According to LAK, CoGe2 in Fm-3m (remark: doubtful: it includes the strain energy of another functional's geometry) has an energy per atom referenced to the I4/mcm structure of -96.86 meV per atom.